Simulation summary

[PBEsol+D3] rhombohedral Cl1 F1 I1 La1 (space group R3m), (0001) biaxial strain, ε = -1.5%: calculated E_gap = 2.8 eV